DFT results

[r2SCAN meta-GGA] Cs3KRb2Au3Cl3 (Cm): mean distance from Rb to its 6 nearest neighbours = 3.406 Å, mean distance from K to its 6 nearest neighbours = 3.318 Å
[r2SCAN meta-GGA] RbNaH2 (Amm2, orthorhombic): mean distance from Rb to its 6 nearest neighbours = 2.873 Å